crystal	symmetry	case	experimental value	functional	calculated min. direct gap [eV]
In2GeSiO7	Cm	-1.6% equibiaxial strain in (100)	-	HSE06@PBE	4.344
gallium phosphide	R-3m	-	GaP (F-43m): smallest direct gap = 2.74 eV (gap at the Γ point)	HSE06@PBE	1.865
antifluorite sodium sulfide	Fm-3m	+0.5% equibiaxial strain in (001)	-	PBE0@PBE	4.050
ordered W0.75Mo0.25SSe	P3m1	-3% equibiaxial strain in (0001)	-	HSEsol	1.929
ordered PbHf0.5Ti0.5S3	Pmm2	-	-	B3LYP	2.280
Li3LaBi2	P-3m1	+1% equibiaxial strain in (0001)	-	r2SCAN0	1.878
SnMgO2	P21/m	-	-	HSE06@PBE	3.180
ordered Hf0.5Zr0.5O2	Pc	-0.8% equibiaxial strain in (001)	-	GLLB-SC	7.416
tetragonal rutile tin dioxide	-	-	band gap = 3.6 eV (tetragonal)	LDA	0.522
thortveitite-type indium disilicate	-	pressurized to 5 GPa	-	PBEsol	2.842
2H-tin disulfide	-	-	smallest direct gap = 2.88 eV (CdI2 type (C6), direct transition, optical absorption)	r2SCAN+D3(BJ)	2.244
Mg2AsI	R3m	-	-	GW (G0W0@PBEsol)	1.614